Simulation summary

compound, space group, functional, average volume per atom [Å³/atom]
Ca3Ga2N4, I41/acd, DFT-r2SCAN, 14
AlTi3O8, Pmmn, DFT-HSE06, 11